Computed values

[hybrid DFT (HSE06)] Al5N2P3 (R3m), -2.4% uniaxial strain along [11-20]: average volume per atom = 15.9 Å3/atom